Si0.5Ge0.5(100)-(2×1), with one H on each dimer atom, then modified (added HF: 2.4 per nm²), recoil ejection of SiH2 from the surface, kick along the outward normal to the group SiH2 as a whole, which has 2 Si-Ge bonds to the surface and whose Si lies 2.95 Å below the highest atom, 1.22 nm² cell at 0 K, one trajectory after a recoil of 5.216 eV
functional: r2SCAN molecular dynamics
instantaneous restoring force experienced by the SiH2 moiety at time 10.3 fs: 3.01 eV/Å
instantaneous restoring force experienced by the SiH2 moiety at time 20.8 fs: 3.34 eV/Å
instantaneous restoring force experienced by the SiH2 moiety at time 34.3 fs: 2.12 eV/Å
instantaneous restoring force experienced by the SiH2 moiety at time 55.3 fs: 0.64 eV/Å
instantaneous restoring force experienced by the SiH2 moiety at time 83.8 fs: 0.13 eV/Å
instantaneous restoring force experienced by the SiH2 moiety at time 115.3 fs: -0.06 eV/Å